We ran GW (G₀W₀@PBE) on trigonal AlGaAs2 in P3m1 (periodic 1/1 multilayer) and found that its theoretical band gap is 1.49 eV.